{"compound": "surface dissociation step CH3C(CH)N* + * → CH2C(CH)N* + H* on Co/Si-terminated CoSi2(110)", "method": "rev-vdW-DF2", "C-H distance in the transition state (breaking bond) [Å]": 1.74, "magnitude of the transition state's imaginary frequency (rigid slab) [cm-1]": 620, "net Bader charge on the adsorbate in the transition state [e]": -2.29, "zero-point correction to the forward barrier [eV]": -0.18}
{"compound": "amorphous Ga2O3 (a-Ga2O3)", "system": "O atom (neighbours Ga at 1.82 Å (which has 4 O), Ga at 1.83 Å (4 O), Ga at 2.18 Å (5 O); 2.43 Å from the defect) at an O vacancy (charge +2; the missing O was bonded to 3 Ga; nearest metals Ga at 1.9 Å, Ga at 2.1 Å, Ga at 2.4 Å, Ga at 3.5 Å and Ga at 3.5 Å), broadened by 1 eV, energy scale aligned to the experimental peak of ZnO", "method": "r2SCAN with half a core hole", "remark": "such values missed their lab check; a learned potential made the glass", "onset of the O K-edge absorption (where the cross-section reaches 0.25 Mb) [eV]": 532.26, "centroid of the O K-edge absorption (over 528 to 548 eV) [eV]": 539.18, "peak energy of the O K-edge absorption (1st of 2 peaks) [eV]": 535.4, "peak energy of the O K-edge absorption (2nd of 2 peaks) [eV]": 537.5}
{"compound": "the aqueous cleavage of the Si-Si bond of SiH2(SiH3)-SiH3 (a cluster model of silicon) by HF2⁻", "system": "2 further explicit waters, etchant at 1 mol/L, associative path", "method": "ωB97M-V/SMD//B3LYP-D4", "remark": "this method missed its lab check", "electronic energy of the reactant complex relative to the separated reactants [kJ/mol]": -16.9, "electronic energy of the first transition state relative to the separated reactants (Si-F forms) [kJ/mol]": 21.4, "electronic energy of the first intermediate relative to the separated reactants (adduct) [kJ/mol]": 10.7, "electronic energy of the second transition state relative to the separated reactants (Si-Si breaks) [kJ/mol]": 44.8, "electronic energy of the second intermediate relative to the separated reactants (with the bond broken and a new group on the center) [kJ/mol]": 45.2, "electronic energy of the third transition state relative to the separated reactants (Si-O forms and 2 H transfers) [kJ/mol]": 58.8}
{"compound": "Ir-doped Rh(111) (one substitutional Ir in the topmost layer)", "method": "r2SCAN+rVV10 on rescaled rev-vdW-DF2 geometries", "remark": "the same calculation in rev-vdW-DF2 missed its lab check on pure metals; the slab may have a lower magnetic state", "substitution energy (Ir taken from solid Ir, Rh returned to solid Rh) [eV]": 0.03, "segregation energy (from the like site 4.3 Å deep, negative if this site is favored) [eV]": 0.11}
{"compound": "Mo(110)/amorphous Al2O3/Mo(110) with an excess of 6.2 O atoms nm⁻²", "system": "added B atom (bonded to 1 O at 1.37 Å and 4 Mo at 2.17 to 2.58 Å; 1.2 Å outside the electrode's outer plane) at interstitial B (1.2 Å outside the electrode's outer plane) in a stack", "method": "r2SCAN ΔSCF", "remark": "atoms' shifts narrowly missed their lab check; one small model of the interface; the stack has a lower, rebuilt form; includes a wider rearrangement of the stack; atoms move off their sites; the oxide's binding energies are probably too high", "core-level B 1s binding energy (from the Fermi level, calibrated to one measured line) [eV]": 188.49}
{"compound": "hydroxylated monoclinic HfO2(-111), with 2.3 terminal OH, 2.3 bridging OH and 2.3 H2O per nm²", "system": "F atom (bonded to Hf of the surface) of reacted F2 (split into 2 × F (on Hf)), coverage 0.76 per nm²", "method": "PBEsol ΔSCF on r2SCAN+rVV10 geometries", "remark": "not checked against measurements; other products may be lower", "core-level F 1s binding-energy shift (relative to F bonded to F in gaseous F2) [eV]": -8.38}
{"compound": "iridium (100) surface, bare before adsorption, with 13.6 × 10¹⁴ I atoms/cm² adsorbed", "system": "reaction I(g) → I(surface), simulation cell with a 1.18 nm² cross-section parallel to the surface", "method": "rev-vdW-DF2//r2SCAN+rVV10", "remark": "r2SCAN+rVV10 missed its lab check; a rebuilt layer, which a real surface needn't reach", "mean reaction energy (from zero up to this coverage) [eV]": -2.20}
{"compound": "HfZrO4", "space_group": "Pc", "system": "vacancy of O next to interstitial H, on the O site with 2 Hf + 2 Zr neighbours at a mean 2.19 Å, net spin 1 μB at charge 0 and 0 μB at charge -1, in a metastable form at charge 0", "method": "r2SCAN + one-dimensional multiphonon theory with HSE06 coupling", "remark": "one charge is never the lowest (negative U); one vibration describes it poorly; near or past the s-wave limit, so it only shows fast capture; such values missed their lab check badly, and real capture can be far faster", "direct multiphonon capture cross-section at 300 K (electron capture at charge 0) [cm²]": 2.6e-14}
{"compound": "O vacancy plus F close to the interface between monoclinic-phase HfO2(001) and amorphous SiO2", "system": "defect depth 1.5 Å from interface 1, host m-HfO2", "method": "HSE06", "remark": "one site in one model; shallow levels aren't counted", "stable charge with the Fermi level at the VBM of monoclinic HfO2 [e]": 1, "stable charge with the Fermi level at the CBM of monoclinic HfO2 [e]": -1}
{"compound": "AlN", "space_group": "F-43m", "system": "Sn on Al's site at the intrinsic stacking fault on (111), charge +1, relative to its site in the bulk on the polar fault's lower-energy side", "method": "HSE06 on r2SCAN geometries (VASP)", "remark": "not checked against measurements; uncertain by about 0.02 eV from the potential step across the fault", "site energy (0.3 Å from the fault's middle towards the cation face, in hexagonal stacking) [eV]": 0.373, "site energy (2.2 Å from the fault's middle towards the anion face, in hexagonal stacking) [eV]": 0.509, "site energy (2.8 Å from the fault's middle towards the cation face, in cubic stacking) [eV]": 0.113}
{"compound": "a-In–Ga–Zn–O with cation ratio In:Ga:Zn = 3:1:2", "system": "O atom (bonded to 1 In and 2 Ga; to 2 In and 2 Ga without the defect; 3.03 Å from the defect) at an O vacancy (charge +2; the missing O was bonded to 1 In, 1 Ga and 1 Zn; nearest metals Zn at 1.8 Å, Ga at 2.0 Å, In at 2.6 Å, In at 3.3 Å and In at 3.4 Å)", "method": "LAK on r2SCAN geometries", "remark": "such values missed their lab check; a learned potential made the glass; the structure isn't a minimum in HSE06", "quadrupole coupling C_Q of ¹⁷O [MHz]": 5.18}
{"compound": "gaseous CoCp(PF3)", "system": "name: (cyclopentadienyl)(trifluorophosphine)cobalt", "method": "G0W0@ωB97X-D3(BJ)//ωB97X-D3(BJ)", "remark": "not checked against measurements", "binding energy of occupied level 13 (counted from the highest, with levels of like energy grouped) [eV]": 12.6, "binding energy of occupied level 14 (counted from the highest, with levels of like energy grouped) [eV]": 12.9, "binding energy of occupied level 15 (counted from the highest, with levels of like energy grouped) [eV]": 13.1, "binding energy of occupied level 16 (counted from the highest, with levels of like energy grouped) [eV]": 13.1, "binding energy of occupied level 17 (counted from the highest, with levels of like energy grouped) [eV]": 13.8, "binding energy of occupied level 18 (counted from the highest, with levels of like energy grouped) [eV]": 13.8}
{"compound": "Ni(CH2CHCH2)2(a) → Ni(CH2CHCH2)(a) + CH2CHCH2(a) on Si-terminated NiSi2(111) with 2.6 adsorbed N(CH3)2 per nm²", "system": "1.15 nm² of surface per periodic cell", "method": "harmonic transition-state theory on rev-vdW-DF2", "remark": "this method missed its lab check on clean surfaces' barriers; may be too fast, as any rise to the separated fragments isn't counted", "log10 of the forward rate constant in s⁻¹ (200 °C)": 9.7, "log10 of the forward rate constant in s⁻¹ (300 °C)": 10.4, "log10 of the forward rate constant in s⁻¹ (400 °C)": 10.8, "log10 of the reaction probability per collision from the gas (300 °C, if the layer doesn't block it)": 0.0}
{"compound": "a-In–Ga–Zn–O with cation ratio In:Ga:Zn = 1:2:1", "system": "O atom (bonded to 1 In, 1 Ga and 1 Zn; 3.92 Å from the defect) at an O vacancy holding two H (charge 0; as two H on metals; the missing O was bonded to 2 In, 1 Ga and 1 Zn; nearest metals Zn at 2.1 Å, In at 2.2 Å, Ga at 2.3 Å, In at 2.4 Å and In at 3.3 Å)", "method": "r2SCAN", "remark": "not checked against measurements; a learned potential made the glass; with the core hole its sign may differ", "initial-state O 1s binding-energy shift (relative to its element's mean in the defect-free film) [eV]": -0.44, "initial-state O 1s binding-energy shift (relative to the same atom without the defect) [eV]": 0.11}
{"compound": "zinc-blende-type AlN alloyed with Mg and Ge at cation fractions of 4.17% and 4.17%, respectively", "system": "fully relaxed, single Al44Mg2Ge2N48 SQS", "method": "r2SCAN+rVV10", "effective coordination number of N": 4.0, "mean bond length of N [Å]": 1.893}
{"compound": "SiH2(SiH2)4 + OH⁻ reaction in water (Si-Si cleavage at SiH2-SiH2, ring cluster model of a-Si)", "system": "3 additional explicit H₂O, etchant at 1 mol L⁻¹, associative reaction path", "method": "ωB97M-V/SMD//B3LYP-D4", "remark": "this method missed its lab check", "electronic energy of the product complex relative to the separated reactants [kJ/mol]": -130.2}
{"compound": "β-Si3N4(0001) with 6.0 NH2 and 6.0 NH per nm²", "system": "band of the rock of CH2 bonded to C and N (mixed with the rock of CH3 bonded to C; one mode per cell) at the reacting site after the step N-H* + Hf(NEtMe)4 → N-Hf(NEtMe)3* + HNEtMe, 1.5 nm² cell", "method": "r2SCAN+rVV10", "remark": "the product may have lower forms", "share of the named motion in the band [%]": 45}
{"compound": "CoSi", "space_group": "P213", "system": "interstitial B, under 1 bar each of B2H6 and H2, if no compound forms", "method": "r2SCAN", "remark": "not checked against measurements", "log10 of the solubility in B atoms per host atom (100 °C)": -34.4, "log10 of the solubility in B atoms per host atom (400 °C)": -17.0, "log10 of the solubility in B atoms per host atom (800 °C)": -8.8}
{"compound": "diamond cubic Si", "space_group": "Fd-3m", "system": "interstitial Be, charge +1, spin 1/2, about D3d symmetry, nucleus: Si with 4 Si at 2.35 to 2.36 Å, 5.24 Å from the atom with the most spin, mean of 12 alike", "method": "r2SCAN on HSE06 geometries", "remark": "the isotropic part lacks core polarization", "isotropic ²⁹Si hyperfine coupling a [MHz]": -4.48, "axial ²⁹Si hyperfine coupling b (A∥ = a + 2b) [MHz]": -0.67}
{"compound": "a-HfO2 between two TiN(001) contacts", "system": "Hf atom (bonded to 5 O at 2.02 to 2.21 Å, 1 H at 2.14 Å and 1 N at 2.42 Å; bonded to the added H; 2.5 Å into the amorphous HfO2 from the electrode's outer plane) at interstitial H (1.6 Å into the amorphous HfO2 from the electrode's outer plane) in a stack", "method": "r2SCAN ΔSCF", "remark": "atoms' shifts narrowly missed their lab check; one small model of the interface; the stack has a lower, rebuilt form; includes a wider rearrangement of the stack; atoms move off their sites; a final state screened by an electron from the metal, up to 1 eV under the poorly screened one; the oxide's binding energies are probably too high", "difference of the Hf 4f binding energy from that of gaseous HfF4 (the solid's counted from the Fermi level, and the gas's from the vacuum level) [eV]": -8.16}
{"compound": "8-formula-unit perovskite BaZrO3 cell containing 1 In and 1 Ta in place of Zr atoms", "system": "lowest-energy configuration found, zero stress, SG P-1, pseudocubic a ≤ b ≤ c, single-domain, 0 K, strain held fixed", "method": "r2SCAN+rVV10 with PBEsol's Born charges and ε∞", "remark": "this method missed its lab check; its symmetry isn't settled", "mean static permittivity": 50.0, "static permittivity along a": 53.1, "static permittivity along b": 53.4, "static permittivity along c": 43.5}
{"compound": "α-cristobalite SiO2(101) with a single-silanol surface concentration of 4.9 × 10¹⁴ cm⁻²", "system": "reaction O-SiH(NMe2)2* + glycol → O-SiH(NMe2)(OCH2CH2OH)* + HNMe2 (co-reactant's ligand exchange; following O-H* + SiH(NMe2)3 → O-SiH(NMe2)2* + HNMe2; the grafted Si is bonded to one O of the surface), calculated in a cell of 1.63 square nanometers", "method": "HSE06-D3(BJ)//r2SCAN+rVV10 with a ωB97M-V cluster correction", "remark": "not checked against measurements", "adsorption energy before reaction (negative if bound) [eV]": -0.98, "reaction energy (from the separated reactants to the separated products) [eV]": -0.56, "reaction energy (from the separated reactants to the adsorbed products, before desorption) [eV]": -1.31, "desorption energy of the gaseous product [eV]": 0.75}
{"compound": "amorphous In-Ga oxide (In:Ga = 1:2)", "system": "O atom (bonded to 3 Ga; 3.16 Å from the defect) at an O vacancy with two H 3.5 and 4.1 Å away (charge 0; as two H on metals; the missing O was bonded to 1 In and 2 Ga; the metals nearest to the vacant site are Ga at 2.0 Å, In at 2.0 Å, Ga at 2.3 Å, In at 3.0 Å and In at 3.5 Å)", "method": "r2SCAN", "remark": "such values missed their lab check; a learned potential made the glass", "quadrupole coupling C_Q of ¹⁷O [MHz]": 3.75, "field-gradient asymmetry η": 0.48}
{"compound": "α-In2Se3-prototype In2S3 bilayer (top layer fourfold side up, bottom layer fourfold side down) sliding from AbBcA BaCcB to AbBcA CbAaC", "system": "-4% equibiaxial strain, bottom-up stacking notation, uppercase anions", "method": "r2SCAN+rVV10", "remark": "not checked against measurements; a layer's own planes slip at some shifts, so it may keep its form only by symmetry", "energy of a shear domain wall (Frenkel-Kontorova model) [eV/nm]": 0.692, "energy of a tensile domain wall (Frenkel-Kontorova model) [eV/nm]": 1.298, "width of a tensile domain wall (Frenkel-Kontorova model) [nm]": 7.66}
{"compound": "silver (111) surface, bare before adsorption, with 27.8 × 10¹⁴ H atoms/cm² adsorbed", "system": "simulation cell with a 0.86 nm² cross-section parallel to the surface", "method": "RPBE//r2SCAN+rVV10", "remark": "a rebuilt layer, which a real surface needn't reach; r2SCAN+rVV10 missed its lab check on level shifts", "work function [eV]": 4.71, "change in work function from the unmodified surface [eV]": 0.45}
{"compound": "cubic yttrium oxide", "space_group": "Ia-3", "system": "Hf_Y–O_i pair, charge -1, C1 symmetry, local vibrational mode: the highest of 3, mainly a stretch of Hf-O", "method": "HSE06 at r2SCAN's lattice", "remark": "its lab check passed, but had no case like this", "harmonic wavenumber [cm-1]": 688}
{"compound": "(2×1)-reconstructed Ge(100) surface with each dimer atom capped by one H", "system": "O atom (in HO3; bonded to 2 O) of reacted O3 (turned into HO3 (with H from the slab, on Ge)), coverage 0.78 × 10¹⁴ cm⁻²", "method": "r2SCAN+rVV10", "remark": "other products may be lower", "bond length O-O [Å]": 1.43, "height above the adsorbate-free surface's top heavy atom [Å]": 2.2}
{"compound": "rutile titanium dioxide", "space_group": "P4_2/mnm", "system": "vanadium atom occupying a Ti lattice site, μ_tot(q = +1) = 0 μB, μ_tot(q = 0) = 1 μB", "method": "DD-r2SCAN + one-dimensional multiphonon theory with HSE06 coupling", "remark": "depends on the cell's size; the host also self-traps holes; other routes probably dominate; depends on where the coupling is taken; such values missed their lab check badly, and real capture can be far faster", "direct multiphonon capture cross-section at 300 K (hole capture at charge 0) [cm²]": 1.4e-17}
{"compound": "tetragonal strontium titanate", "space_group": "I4/mcm", "system": "Pd_Ti center, μ_tot(q = 0) = 0 μB, μ_tot(q = -1) = 1 μB", "method": "DD-r2SCAN", "remark": "depends on the cell's size; may include a distortion of the host itself; such values missed their lab check", "relaxation energy (charge 0, from the geometry of charge -1) [eV]": 1.20, "Huang Rhys factor (charge 0, from the geometry of charge -1)": 26, "effective phonon energy (charge 0, along the 0/-1 configuration coordinate) [meV]": 39, "relaxation energy (charge -1, from the geometry of charge 0) [eV]": 1.25, "Huang Rhys factor (charge -1, from the geometry of charge 0)": 27, "effective phonon energy (charge -1, along the 0/-1 configuration coordinate) [meV]": 40}
{"compound": "a-In–Ga–Zn–O with cation ratio In:Ga:Zn = 1:4:1", "system": "In atom (bonded to 5 O; 3.77 Å from the defect) at interstitial H (charge -1; as H on metal; nearest metals Ga at 1.6 Å, Ga at 1.6 Å, Ga at 2.5 Å, Ga at 3.1 Å and Ga at 3.3 Å)", "method": "r2SCAN", "remark": "such values missed their lab check, which had only other elements; a learned potential made the glass; usually not the lowest form at this charge; includes a lasting rearrangement of the glass", "quadrupole coupling C_Q of ¹¹⁵In [MHz]": -134, "field-gradient asymmetry η": 0.79}
{"compound": "cassiterite (tin dioxide)", "system": "Al_Sn–Ta_Sn pair, charge +1, spin 1/2, about Cs symmetry, nucleus: Sn with 6 O at 2.05 to 2.10 Å, 4.64 Å from the atom with the most spin, mean of 2 alike", "method": "HSE06", "net spin on the atom (in its Voronoi cell) [electrons]": 0.000, "net s spin on the atom (in its PAW sphere) [electrons]": -0.001, "net d spin on the atom (in its PAW sphere) [electrons]": 0.001}
{"compound": "3C-silicon carbide", "system": "Mn_Si center, 3C polytype, charge 0, spin 3/2, about Cs symmetry, nucleus: Si with 4 C at 1.85 to 1.89 Å, 3.13 Å from the atom with the most spin", "method": "PBEsol on HSE06 geometries", "remark": "the isotropic part lacks core polarization", "isotropic ²⁹Si hyperfine coupling a [MHz]": -10.5, "axial ²⁹Si hyperfine coupling b (A∥ = a + 2b) [MHz]": -0.78}